Task: estimate the Boltzmann equation in r²SCAN, with Er's mass set to 88.9 result for Sr2ErBiO6 (space group P21/c) (temperature: 300, mass of: Er, mass: 88.9).
Answer: share of the lattice thermal conductivity that is tunnelling between modes at 300 K by the Boltzmann equation in r2SCAN, with one element's mass changed 11.00 %, share of the heat-carrying phonons' scattering that is by four-phonon collisions at 300 K by the Boltzmann equation in r2SCAN, with one element's mass changed 9.0 %, free path beyond which half of the heat is carried at 300 K by the Boltzmann equation in r2SCAN, with one element's mass changed 45.5 nm, lattice thermal conductivity along a at 300 K by the Boltzmann equation in r2SCAN, with one element's mass changed 3.83 W/(m K), lattice thermal conductivity along b at 300 K by the Boltzmann equation in r2SCAN, with one element's mass changed 3.55 W/(m K) and lattice thermal conductivity along c at 300 K by the Boltzmann equation in r2SCAN, with one element's mass changed 3.96 W/(m K)

Q: What does Boltzmann equation in r²SCAN, with Al's mass set to 58 give for Al4CO4 (space group Cmc21) (temperature: 300, mass of: Al, mass: 58.0)?
A: The share of the lattice thermal conductivity that is tunnelling between modes at 300 K by the Boltzmann equation in r2SCAN, with one element's mass changed is 1.00 %, the share of the heat-carrying phonons' scattering that is by four-phonon collisions at 300 K by the Boltzmann equation in r2SCAN, with one element's mass changed is 3.0 %, the free path beyond which half of the heat is carried at 300 K by the Boltzmann equation in r2SCAN, with one element's mass changed is 204.0 nm, the lattice thermal conductivity along a at 300 K by the Boltzmann equation in r2SCAN, with one element's mass changed is 46.84 W/(m K), the lattice thermal conductivity along b at 300 K by the Boltzmann equation in r2SCAN, with one element's mass changed is 29.28 W/(m K) and the lattice thermal conductivity along c at 300 K by the Boltzmann equation in r2SCAN, with one element's mass changed is 37.42 W/(m K).

Q: What does Boltzmann equation in r²SCAN+rVV10, with S's mass set to 48.9 give for Be4Se3S (space group P-4m2) (temperature: 300, grain: 20, mass of: S, mass: 48.9)?
A: The share of the lattice thermal conductivity that is tunnelling between modes at 300 K by the Boltzmann equation in r2SCAN, with one element's mass changed is 0.12 %, the share of the heat-carrying phonons' scattering that is by four-phonon collisions at 300 K by the Boltzmann equation in r2SCAN, with one element's mass changed is 6.1 %, the free path beyond which half of the heat is carried at 300 K by the Boltzmann equation in r2SCAN, with one element's mass changed is 143.9 nm, the lattice thermal conductivity along a at 300 K by the Boltzmann equation in r2SCAN, with one element's mass changed is 81.61 W/(m K), the lattice thermal conductivity along b at 300 K by the Boltzmann equation in r2SCAN, with one element's mass changed is 81.61 W/(m K) and the lattice thermal conductivity along c at 300 K by the Boltzmann equation in r2SCAN, with one element's mass changed is 58.22 W/(m K).

Q: What does Boltzmann equation in r²SCAN, with Ba's mass set to 87.6 give for BaTa2O6 (space group Pbam) (temperature: 300, mass of: Ba, mass: 87.6)?
A: The share of the lattice thermal conductivity that is tunnelling between modes at 300 K by the Boltzmann equation in r2SCAN, with one element's mass changed is 9.97 %, the share of the heat-carrying phonons' scattering that is by four-phonon collisions at 300 K by the Boltzmann equation in r2SCAN, with one element's mass changed is 5.5 %, the free path beyond which half of the heat is carried at 300 K by the Boltzmann equation in r2SCAN, with one element's mass changed is 9.6 nm, the lattice thermal conductivity along a at 300 K by the Boltzmann equation in r2SCAN, with one element's mass changed is 3.11 W/(m K), the lattice thermal conductivity along b at 300 K by the Boltzmann equation in r2SCAN, with one element's mass changed is 2.31 W/(m K) and the lattice thermal conductivity along c at 300 K by the Boltzmann equation in r2SCAN, with one element's mass changed is 9.74 W/(m K).

Task: estimate the Boltzmann equation in r²SCAN, with Ag's mass set to 63.5 result for AgZn2InSe4 (space group I-42m) (temperature: 300, mass of: Ag, mass: 63.5).
Answer: share of the lattice thermal conductivity that is tunnelling between modes at 300 K by the Boltzmann equation in r2SCAN, with one element's mass changed 3.99 %, share of the heat-carrying phonons' scattering that is by four-phonon collisions at 300 K by the Boltzmann equation in r2SCAN, with one element's mass changed 24.1 %, free path beyond which half of the heat is carried at 300 K by the Boltzmann equation in r2SCAN, with one element's mass changed 60.2 nm, lattice thermal conductivity along a at 300 K by the Boltzmann equation in r2SCAN, with one element's mass changed 3.52 W/(m K), lattice thermal conductivity along b at 300 K by the Boltzmann equation in r2SCAN, with one element's mass changed 3.52 W/(m K) and lattice thermal conductivity along c at 300 K by the Boltzmann equation in r2SCAN, with one element's mass changed 3.23 W/(m K)

Q: What does Boltzmann equation in r²SCAN+rVV10, with S's mass set to 79 give for In2GeS (space group I-42d) (temperature: 300, mass of: S, mass: 79.0)?
A: The share of the lattice thermal conductivity that is tunnelling between modes at 300 K by the Boltzmann equation in r2SCAN, with one element's mass changed is 1.95 %, the share of the heat-carrying phonons' scattering that is by four-phonon collisions at 300 K by the Boltzmann equation in r2SCAN, with one element's mass changed is 17.5 %, the free path beyond which half of the heat is carried at 300 K by the Boltzmann equation in r2SCAN, with one element's mass changed is 99.6 nm, the lattice thermal conductivity along a at 300 K by the Boltzmann equation in r2SCAN, with one element's mass changed is 6.80 W/(m K), the lattice thermal conductivity along b at 300 K by the Boltzmann equation in r2SCAN, with one element's mass changed is 6.80 W/(m K) and the lattice thermal conductivity along c at 300 K by the Boltzmann equation in r2SCAN, with one element's mass changed is 6.50 W/(m K).

Task: estimate the Boltzmann equation in r²SCAN, with Zn's mass set to 24.3 result for ZnTeO4 (space group Pbcn) (temperature: 300, mass of: Zn, mass: 24.3).
Answer: share of the lattice thermal conductivity that is tunnelling between modes at 300 K by the Boltzmann equation in r2SCAN, with one element's mass changed 9.40 %, share of the heat-carrying phonons' scattering that is by four-phonon collisions at 300 K by the Boltzmann equation in r2SCAN, with one element's mass changed 5.1 %, free path beyond which half of the heat is carried at 300 K by the Boltzmann equation in r2SCAN, with one element's mass changed 26.5 nm, lattice thermal conductivity along a at 300 K by the Boltzmann equation in r2SCAN, with one element's mass changed 4.49 W/(m K), lattice thermal conductivity along b at 300 K by the Boltzmann equation in r2SCAN, with one element's mass changed 3.59 W/(m K) and lattice thermal conductivity along c at 300 K by the Boltzmann equation in r2SCAN, with one element's mass changed 5.53 W/(m K)

Task: estimate the Boltzmann equation in r²SCAN, with B's mass set to 92.9 result for behierite (TaBO4) (temperature: 300, mass of: B, mass: 92.9).
Answer: share of the lattice thermal conductivity that is tunnelling between modes at 300 K by the Boltzmann equation in r2SCAN, with one element's mass changed 1.26 %, share of the heat-carrying phonons' scattering that is by four-phonon collisions at 300 K by the Boltzmann equation in r2SCAN, with one element's mass changed 1.8 %, free path beyond which half of the heat is carried at 300 K by the Boltzmann equation in r2SCAN, with one element's mass changed 112.1 nm, lattice thermal conductivity along a at 300 K by the Boltzmann equation in r2SCAN, with one element's mass changed 36.46 W/(m K), lattice thermal conductivity along b at 300 K by the Boltzmann equation in r2SCAN, with one element's mass changed 36.46 W/(m K) and lattice thermal conductivity along c at 300 K by the Boltzmann equation in r2SCAN, with one element's mass changed 40.24 W/(m K)

Task: estimate the Boltzmann equation in r²SCAN, with Sr's mass set to 124.9 result for Sr-åkermanite (Sr2MgSi2O7) (temperature: 300, mass of: Sr, mass: 124.9).
Answer: share of the lattice thermal conductivity that is tunnelling between modes at 300 K by the Boltzmann equation in r2SCAN, with one element's mass changed 17.46 %, share of the heat-carrying phonons' scattering that is by four-phonon collisions at 300 K by the Boltzmann equation in r2SCAN, with one element's mass changed 9.2 %, free path beyond which half of the heat is carried at 300 K by the Boltzmann equation in r2SCAN, with one element's mass changed 29.6 nm, lattice thermal conductivity along a at 300 K by the Boltzmann equation in r2SCAN, with one element's mass changed 2.86 W/(m K), lattice thermal conductivity along b at 300 K by the Boltzmann equation in r2SCAN, with one element's mass changed 2.86 W/(m K) and lattice thermal conductivity along c at 300 K by the Boltzmann equation in r2SCAN, with one element's mass changed 1.93 W/(m K)

Task: estimate the Boltzmann equation in r²SCAN+rVV10, with I's mass set to 300 result for GaGeI (space group Cmcm) (temperature: 300, grain: 20, mass of: I, mass: 300.0).
Answer: share of the lattice thermal conductivity that is tunnelling between modes at 300 K by the Boltzmann equation in r2SCAN, with one element's mass changed 0.91 %, share of the heat-carrying phonons' scattering that is by four-phonon collisions at 300 K by the Boltzmann equation in r2SCAN, with one element's mass changed 17.7 %, free path beyond which half of the heat is carried at 300 K by the Boltzmann equation in r2SCAN, with one element's mass changed 26.6 nm, lattice thermal conductivity along a at 300 K by the Boltzmann equation in r2SCAN, with one element's mass changed 8.85 W/(m K), lattice thermal conductivity along b at 300 K by the Boltzmann equation in r2SCAN, with one element's mass changed 0.57 W/(m K) and lattice thermal conductivity along c at 300 K by the Boltzmann equation in r2SCAN, with one element's mass changed 5.10 W/(m K)

Task: estimate the Boltzmann equation in r²SCAN, with Tm's mass set to 60.4 result for zircon-type TmVO4 (temperature: 300, grain: 20, mass of: Tm, mass: 60.4).
Answer: share of the lattice thermal conductivity that is tunnelling between modes at 300 K by the Boltzmann equation in r2SCAN, with one element's mass changed 6.05 %, share of the heat-carrying phonons' scattering that is by four-phonon collisions at 300 K by the Boltzmann equation in r2SCAN, with one element's mass changed 8.8 %, free path beyond which half of the heat is carried at 300 K by the Boltzmann equation in r2SCAN, with one element's mass changed 20.0 nm, lattice thermal conductivity along a at 300 K by the Boltzmann equation in r2SCAN, with one element's mass changed 8.38 W/(m K), lattice thermal conductivity along b at 300 K by the Boltzmann equation in r2SCAN, with one element's mass changed 8.38 W/(m K) and lattice thermal conductivity along c at 300 K by the Boltzmann equation in r2SCAN, with one element's mass changed 12.24 W/(m K)

Task: estimate the Boltzmann equation in r²SCAN, with Te's mass set to 79 result for Cu2ZnSiTe3S (space group Cm) (temperature: 300, mass of: Te, mass: 79.0).
Answer: share of the lattice thermal conductivity that is tunnelling between modes at 300 K by the Boltzmann equation in r2SCAN, with one element's mass changed 1.50 %, share of the heat-carrying phonons' scattering that is by four-phonon collisions at 300 K by the Boltzmann equation in r2SCAN, with one element's mass changed 9.5 %, free path beyond which half of the heat is carried at 300 K by the Boltzmann equation in r2SCAN, with one element's mass changed 214.4 nm, lattice thermal conductivity along a at 300 K by the Boltzmann equation in r2SCAN, with one element's mass changed 5.55 W/(m K), lattice thermal conductivity along b at 300 K by the Boltzmann equation in r2SCAN, with one element's mass changed 5.88 W/(m K) and lattice thermal conductivity along c at 300 K by the Boltzmann equation in r2SCAN, with one element's mass changed 5.75 W/(m K)

Task: estimate the Boltzmann equation in r²SCAN, with In's mass set to 27 result for In3AlO6 (space group R3) (temperature: 300, mass of: In, mass: 27.0).
Answer: share of the lattice thermal conductivity that is tunnelling between modes at 300 K by the Boltzmann equation in r2SCAN, with one element's mass changed 3.88 %, share of the heat-carrying phonons' scattering that is by four-phonon collisions at 300 K by the Boltzmann equation in r2SCAN, with one element's mass changed 3.1 %, free path beyond which half of the heat is carried at 300 K by the Boltzmann equation in r2SCAN, with one element's mass changed 43.9 nm, lattice thermal conductivity along a at 300 K by the Boltzmann equation in r2SCAN, with one element's mass changed 15.03 W/(m K), lattice thermal conductivity along b at 300 K by the Boltzmann equation in r2SCAN, with one element's mass changed 15.03 W/(m K) and lattice thermal conductivity along c at 300 K by the Boltzmann equation in r2SCAN, with one element's mass changed 13.50 W/(m K)

Task: estimate the Boltzmann equation in r²SCAN, with Sr's mass set to 138.9 result for SrLaMgTaO6 (space group Pc) (temperature: 300, mass of: Sr, mass: 138.9).
Answer: share of the lattice thermal conductivity that is tunnelling between modes at 300 K by the Boltzmann equation in r2SCAN, with one element's mass changed 13.39 %, share of the heat-carrying phonons' scattering that is by four-phonon collisions at 300 K by the Boltzmann equation in r2SCAN, with one element's mass changed 6.4 %, free path beyond which half of the heat is carried at 300 K by the Boltzmann equation in r2SCAN, with one element's mass changed 75.2 nm, lattice thermal conductivity along a at 300 K by the Boltzmann equation in r2SCAN, with one element's mass changed 3.75 W/(m K), lattice thermal conductivity along b at 300 K by the Boltzmann equation in r2SCAN, with one element's mass changed 3.25 W/(m K) and lattice thermal conductivity along c at 300 K by the Boltzmann equation in r2SCAN, with one element's mass changed 3.62 W/(m K)

Task: estimate the Boltzmann equation in r²SCAN, with Cu's mass set to 107.9 result for Cu2Ga2Se3S (space group C2) (temperature: 300, mass of: Cu, mass: 107.9).
Answer: share of the lattice thermal conductivity that is tunnelling between modes at 300 K by the Boltzmann equation in r2SCAN, with one element's mass changed 1.76 %, share of the heat-carrying phonons' scattering that is by four-phonon collisions at 300 K by the Boltzmann equation in r2SCAN, with one element's mass changed 11.1 %, free path beyond which half of the heat is carried at 300 K by the Boltzmann equation in r2SCAN, with one element's mass changed 197.4 nm, lattice thermal conductivity along a at 300 K by the Boltzmann equation in r2SCAN, with one element's mass changed 4.95 W/(m K), lattice thermal conductivity along b at 300 K by the Boltzmann equation in r2SCAN, with one element's mass changed 4.59 W/(m K) and lattice thermal conductivity along c at 300 K by the Boltzmann equation in r2SCAN, with one element's mass changed 4.59 W/(m K)

Q: What does Boltzmann equation in r²SCAN, with Te's mass set to 32 give for ZnInAsTe (space group R3m) (temperature: 300, mass of: Te, mass: 32.0)?
A: The share of the lattice thermal conductivity that is tunnelling between modes at 300 K by the Boltzmann equation in r2SCAN, with one element's mass changed is 0.42 %, the share of the heat-carrying phonons' scattering that is by four-phonon collisions at 300 K by the Boltzmann equation in r2SCAN, with one element's mass changed is 17.6 %, the free path beyond which half of the heat is carried at 300 K by the Boltzmann equation in r2SCAN, with one element's mass changed is 375.3 nm, the lattice thermal conductivity along a at 300 K by the Boltzmann equation in r2SCAN, with one element's mass changed is 17.28 W/(m K), the lattice thermal conductivity along b at 300 K by the Boltzmann equation in r2SCAN, with one element's mass changed is 17.28 W/(m K) and the lattice thermal conductivity along c at 300 K by the Boltzmann equation in r2SCAN, with one element's mass changed is 15.30 W/(m K).

Task: estimate the Boltzmann equation in r²SCAN+rVV10, with Br's mass set to 35.5 result for Ba2TeBr2 (space group P-3m1) (temperature: 300, mass of: Br, mass: 35.5).
Answer: share of the lattice thermal conductivity that is tunnelling between modes at 300 K by the Boltzmann equation in r2SCAN, with one element's mass changed 3.39 %, share of the heat-carrying phonons' scattering that is by four-phonon collisions at 300 K by the Boltzmann equation in r2SCAN, with one element's mass changed 10.8 %, free path beyond which half of the heat is carried at 300 K by the Boltzmann equation in r2SCAN, with one element's mass changed 24.2 nm, lattice thermal conductivity along a at 300 K by the Boltzmann equation in r2SCAN, with one element's mass changed 1.98 W/(m K), lattice thermal conductivity along b at 300 K by the Boltzmann equation in r2SCAN, with one element's mass changed 1.98 W/(m K) and lattice thermal conductivity along c at 300 K by the Boltzmann equation in r2SCAN, with one element's mass changed 2.25 W/(m K)

Q: What does Boltzmann equation in r²SCAN+rVV10, with Te's mass set to 32.1 give for Cu2CdSnTe3S (space group Cm) (temperature: 300, mass of: Te, mass: 32.1)?
A: The share of the lattice thermal conductivity that is tunnelling between modes at 300 K by the Boltzmann equation in r2SCAN, with one element's mass changed is 2.00 %, the share of the heat-carrying phonons' scattering that is by four-phonon collisions at 300 K by the Boltzmann equation in r2SCAN, with one element's mass changed is 21.0 %, the free path beyond which half of the heat is carried at 300 K by the Boltzmann equation in r2SCAN, with one element's mass changed is 127.9 nm, the lattice thermal conductivity along a at 300 K by the Boltzmann equation in r2SCAN, with one element's mass changed is 5.95 W/(m K), the lattice thermal conductivity along b at 300 K by the Boltzmann equation in r2SCAN, with one element's mass changed is 5.57 W/(m K) and the lattice thermal conductivity along c at 300 K by the Boltzmann equation in r2SCAN, with one element's mass changed is 5.23 W/(m K).

Task: estimate the Boltzmann equation in r²SCAN+rVV10, with Al's mass set to 69.7 result for Al2SnTe (space group I-42d) (temperature: 300, mass of: Al, mass: 69.7).
Answer: share of the lattice thermal conductivity that is tunnelling between modes at 300 K by the Boltzmann equation in r2SCAN, with one element's mass changed 1.37 %, share of the heat-carrying phonons' scattering that is by four-phonon collisions at 300 K by the Boltzmann equation in r2SCAN, with one element's mass changed 12.5 %, free path beyond which half of the heat is carried at 300 K by the Boltzmann equation in r2SCAN, with one element's mass changed 216.5 nm, lattice thermal conductivity along a at 300 K by the Boltzmann equation in r2SCAN, with one element's mass changed 12.97 W/(m K), lattice thermal conductivity along b at 300 K by the Boltzmann equation in r2SCAN, with one element's mass changed 12.97 W/(m K) and lattice thermal conductivity along c at 300 K by the Boltzmann equation in r2SCAN, with one element's mass changed 11.37 W/(m K)

Task: estimate the Boltzmann equation in r²SCAN, with Al's mass set to 69.7 result for ZnAl2SnP4 (space group I-42m) (temperature: 300, grain: 20, mass of: Al, mass: 69.7).
Answer: share of the lattice thermal conductivity that is tunnelling between modes at 300 K by the Boltzmann equation in r2SCAN, with one element's mass changed 0.17 %, share of the heat-carrying phonons' scattering that is by four-phonon collisions at 300 K by the Boltzmann equation in r2SCAN, with one element's mass changed 12.3 %, free path beyond which half of the heat is carried at 300 K by the Boltzmann equation in r2SCAN, with one element's mass changed 517.5 nm, lattice thermal conductivity along a at 300 K by the Boltzmann equation in r2SCAN, with one element's mass changed 48.79 W/(m K), lattice thermal conductivity along b at 300 K by the Boltzmann equation in r2SCAN, with one element's mass changed 48.79 W/(m K) and lattice thermal conductivity along c at 300 K by the Boltzmann equation in r2SCAN, with one element's mass changed 44.87 W/(m K)

Task: estimate the Boltzmann equation in r²SCAN, with Ir's mass set to 74.9 result for iridarsenite (IrAs2) (temperature: 300, mass of: Ir, mass: 74.9).
Answer: share of the lattice thermal conductivity that is tunnelling between modes at 300 K by the Boltzmann equation in r2SCAN, with one element's mass changed 0.25 %, share of the heat-carrying phonons' scattering that is by four-phonon collisions at 300 K by the Boltzmann equation in r2SCAN, with one element's mass changed 4.2 %, free path beyond which half of the heat is carried at 300 K by the Boltzmann equation in r2SCAN, with one element's mass changed 105.3 nm, lattice thermal conductivity along a at 300 K by the Boltzmann equation in r2SCAN, with one element's mass changed 38.72 W/(m K), lattice thermal conductivity along b at 300 K by the Boltzmann equation in r2SCAN, with one element's mass changed 43.88 W/(m K) and lattice thermal conductivity along c at 300 K by the Boltzmann equation in r2SCAN, with one element's mass changed 42.16 W/(m K)

Q: What does Boltzmann equation in r²SCAN, with Al's mass set to 69.7 give for ZnAlON (space group Pmc21) (temperature: 300, mass of: Al, mass: 69.7)?
A: The share of the lattice thermal conductivity that is tunnelling between modes at 300 K by the Boltzmann equation in r2SCAN, with one element's mass changed is 0.36 %, the share of the heat-carrying phonons' scattering that is by four-phonon collisions at 300 K by the Boltzmann equation in r2SCAN, with one element's mass changed is 6.8 %, the free path beyond which half of the heat is carried at 300 K by the Boltzmann equation in r2SCAN, with one element's mass changed is 175.7 nm, the lattice thermal conductivity along a at 300 K by the Boltzmann equation in r2SCAN, with one element's mass changed is 40.36 W/(m K), the lattice thermal conductivity along b at 300 K by the Boltzmann equation in r2SCAN, with one element's mass changed is 26.49 W/(m K) and the lattice thermal conductivity along c at 300 K by the Boltzmann equation in r2SCAN, with one element's mass changed is 31.00 W/(m K).

Q: What does Boltzmann equation in r²SCAN, with Al's mass set to 114.8 give for LiAlSe2 (space group Pna21) (temperature: 300, mass of: Al, mass: 114.8)?
A: The share of the lattice thermal conductivity that is tunnelling between modes at 300 K by the Boltzmann equation in r2SCAN, with one element's mass changed is 1.47 %, the share of the heat-carrying phonons' scattering that is by four-phonon collisions at 300 K by the Boltzmann equation in r2SCAN, with one element's mass changed is 12.5 %, the free path beyond which half of the heat is carried at 300 K by the Boltzmann equation in r2SCAN, with one element's mass changed is 113.7 nm, the lattice thermal conductivity along a at 300 K by the Boltzmann equation in r2SCAN, with one element's mass changed is 7.19 W/(m K), the lattice thermal conductivity along b at 300 K by the Boltzmann equation in r2SCAN, with one element's mass changed is 7.03 W/(m K) and the lattice thermal conductivity along c at 300 K by the Boltzmann equation in r2SCAN, with one element's mass changed is 8.11 W/(m K).

Q: What does Boltzmann equation in r²SCAN, with O's mass set to 1 give for 9R-BaGeO3 (space group R-3m) (temperature: 300, mass of: O, mass: 1.0)?
A: The share of the lattice thermal conductivity that is tunnelling between modes at 300 K by the Boltzmann equation in r2SCAN, with one element's mass changed is 2.40 %, the share of the heat-carrying phonons' scattering that is by four-phonon collisions at 300 K by the Boltzmann equation in r2SCAN, with one element's mass changed is 6.1 %, the free path beyond which half of the heat is carried at 300 K by the Boltzmann equation in r2SCAN, with one element's mass changed is 78.7 nm, the lattice thermal conductivity along a at 300 K by the Boltzmann equation in r2SCAN, with one element's mass changed is 8.80 W/(m K), the lattice thermal conductivity along b at 300 K by the Boltzmann equation in r2SCAN, with one element's mass changed is 8.80 W/(m K) and the lattice thermal conductivity along c at 300 K by the Boltzmann equation in r2SCAN, with one element's mass changed is 8.77 W/(m K).

Q: What does Boltzmann equation in r²SCAN+rVV10, with Hg's mass set to 112.4 give for HgCd4Te5 (space group R3m) (temperature: 300, mass of: Hg, mass: 112.4)?
A: The share of the lattice thermal conductivity that is tunnelling between modes at 300 K by the Boltzmann equation in r2SCAN, with one element's mass changed is 8.10 %, the share of the heat-carrying phonons' scattering that is by four-phonon collisions at 300 K by the Boltzmann equation in r2SCAN, with one element's mass changed is 38.2 %, the free path beyond which half of the heat is carried at 300 K by the Boltzmann equation in r2SCAN, with one element's mass changed is 29.5 nm, the lattice thermal conductivity along a at 300 K by the Boltzmann equation in r2SCAN, with one element's mass changed is 1.82 W/(m K), the lattice thermal conductivity along b at 300 K by the Boltzmann equation in r2SCAN, with one element's mass changed is 1.82 W/(m K) and the lattice thermal conductivity along c at 300 K by the Boltzmann equation in r2SCAN, with one element's mass changed is 1.61 W/(m K).

Q: What does Boltzmann equation in r²SCAN, with Mg's mass set to 112.4 give for MgCd2S3 (space group Cmc21) (temperature: 300, grain: 20, mass of: Mg, mass: 112.4)?
A: The share of the lattice thermal conductivity that is tunnelling between modes at 300 K by the Boltzmann equation in r2SCAN, with one element's mass changed is 0.98 %, the share of the heat-carrying phonons' scattering that is by four-phonon collisions at 300 K by the Boltzmann equation in r2SCAN, with one element's mass changed is 26.4 %, the free path beyond which half of the heat is carried at 300 K by the Boltzmann equation in r2SCAN, with one element's mass changed is 147.9 nm, the lattice thermal conductivity along a at 300 K by the Boltzmann equation in r2SCAN, with one element's mass changed is 11.01 W/(m K), the lattice thermal conductivity along b at 300 K by the Boltzmann equation in r2SCAN, with one element's mass changed is 11.71 W/(m K) and the lattice thermal conductivity along c at 300 K by the Boltzmann equation in r2SCAN, with one element's mass changed is 12.68 W/(m K).

Task: estimate the Boltzmann equation in r²SCAN, with Ga's mass set to 27 result for Mg2GaPN4 (space group Pmn21) (temperature: 300, mass of: Ga, mass: 27.0).
Answer: share of the lattice thermal conductivity that is tunnelling between modes at 300 K by the Boltzmann equation in r2SCAN, with one element's mass changed 0.52 %, share of the heat-carrying phonons' scattering that is by four-phonon collisions at 300 K by the Boltzmann equation in r2SCAN, with one element's mass changed 2.0 %, free path beyond which half of the heat is carried at 300 K by the Boltzmann equation in r2SCAN, with one element's mass changed 162.4 nm, lattice thermal conductivity along a at 300 K by the Boltzmann equation in r2SCAN, with one element's mass changed 58.89 W/(m K), lattice thermal conductivity along b at 300 K by the Boltzmann equation in r2SCAN, with one element's mass changed 42.26 W/(m K) and lattice thermal conductivity along c at 300 K by the Boltzmann equation in r2SCAN, with one element's mass changed 62.43 W/(m K)

Task: estimate the Boltzmann equation in r²SCAN, with Al's mass set to 63.5 result for CuAlTe2 (space group I-42d) (temperature: 300, mass of: Al, mass: 63.5).
Answer: share of the lattice thermal conductivity that is tunnelling between modes at 300 K by the Boltzmann equation in r2SCAN, with one element's mass changed 1.00 %, share of the heat-carrying phonons' scattering that is by four-phonon collisions at 300 K by the Boltzmann equation in r2SCAN, with one element's mass changed 17.0 %, free path beyond which half of the heat is carried at 300 K by the Boltzmann equation in r2SCAN, with one element's mass changed 170.1 nm, lattice thermal conductivity along a at 300 K by the Boltzmann equation in r2SCAN, with one element's mass changed 10.80 W/(m K), lattice thermal conductivity along b at 300 K by the Boltzmann equation in r2SCAN, with one element's mass changed 10.80 W/(m K) and lattice thermal conductivity along c at 300 K by the Boltzmann equation in r2SCAN, with one element's mass changed 10.83 W/(m K)

Task: estimate the Boltzmann equation in r²SCAN, with Ba's mass set to 226 result for BaTi2O5 (space group C2) (temperature: 300, mass of: Ba, mass: 226.0).
Answer: share of the lattice thermal conductivity that is tunnelling between modes at 300 K by the Boltzmann equation in r2SCAN, with one element's mass changed 25.94 %, share of the heat-carrying phonons' scattering that is by four-phonon collisions at 300 K by the Boltzmann equation in r2SCAN, with one element's mass changed 8.2 %, free path beyond which half of the heat is carried at 300 K by the Boltzmann equation in r2SCAN, with one element's mass changed 39.4 nm, lattice thermal conductivity along a at 300 K by the Boltzmann equation in r2SCAN, with one element's mass changed 2.61 W/(m K), lattice thermal conductivity along b at 300 K by the Boltzmann equation in r2SCAN, with one element's mass changed 3.03 W/(m K) and lattice thermal conductivity along c at 300 K by the Boltzmann equation in r2SCAN, with one element's mass changed 2.32 W/(m K)

Q: What does Boltzmann equation in r²SCAN, with Li's mass set to 39.1 give for Li2PtO2 (space group Immm) (temperature: 300, mass of: Li, mass: 39.1)?
A: The share of the lattice thermal conductivity that is tunnelling between modes at 300 K by the Boltzmann equation in r2SCAN, with one element's mass changed is 2.66 %, the share of the heat-carrying phonons' scattering that is by four-phonon collisions at 300 K by the Boltzmann equation in r2SCAN, with one element's mass changed is 22.1 %, the free path beyond which half of the heat is carried at 300 K by the Boltzmann equation in r2SCAN, with one element's mass changed is 15.4 nm, the lattice thermal conductivity along a at 300 K by the Boltzmann equation in r2SCAN, with one element's mass changed is 13.53 W/(m K), the lattice thermal conductivity along b at 300 K by the Boltzmann equation in r2SCAN, with one element's mass changed is 6.60 W/(m K) and the lattice thermal conductivity along c at 300 K by the Boltzmann equation in r2SCAN, with one element's mass changed is 5.55 W/(m K).

Q: What does Boltzmann equation in r²SCAN, with Cd's mass set to 65.4 give for ilmenite CdSnO3 (temperature: 300, mass of: Cd, mass: 65.4)?
A: The share of the lattice thermal conductivity that is tunnelling between modes at 300 K by the Boltzmann equation in r2SCAN, with one element's mass changed is 2.97 %, the share of the heat-carrying phonons' scattering that is by four-phonon collisions at 300 K by the Boltzmann equation in r2SCAN, with one element's mass changed is 7.9 %, the free path beyond which half of the heat is carried at 300 K by the Boltzmann equation in r2SCAN, with one element's mass changed is 73.9 nm, the lattice thermal conductivity along a at 300 K by the Boltzmann equation in r2SCAN, with one element's mass changed is 10.29 W/(m K), the lattice thermal conductivity along b at 300 K by the Boltzmann equation in r2SCAN, with one element's mass changed is 10.29 W/(m K) and the lattice thermal conductivity along c at 300 K by the Boltzmann equation in r2SCAN, with one element's mass changed is 6.66 W/(m K).

Q: What does Boltzmann equation in r²SCAN, with B's mass set to 1 give for YMoB4 (space group Pbam) (temperature: 300, mass of: B, mass: 1.0)?
A: The share of the lattice thermal conductivity that is tunnelling between modes at 300 K by the Boltzmann equation in r2SCAN, with one element's mass changed is 0.07 %, the share of the heat-carrying phonons' scattering that is by four-phonon collisions at 300 K by the Boltzmann equation in r2SCAN, with one element's mass changed is 4.6 %, the free path beyond which half of the heat is carried at 300 K by the Boltzmann equation in r2SCAN, with one element's mass changed is 724.3 nm, the lattice thermal conductivity along a at 300 K by the Boltzmann equation in r2SCAN, with one element's mass changed is 143.63 W/(m K), the lattice thermal conductivity along b at 300 K by the Boltzmann equation in r2SCAN, with one element's mass changed is 124.01 W/(m K) and the lattice thermal conductivity along c at 300 K by the Boltzmann equation in r2SCAN, with one element's mass changed is 152.87 W/(m K).